Computed values

r2SCAN gives B diffusion along the Σ13 (31-40)[0001] symmetric tilt grain boundary in hcp Ru (remark: this method missed its lab check) a segregation energy from its most stable site in bulk Ru (negative if bound) of -1.81 eV.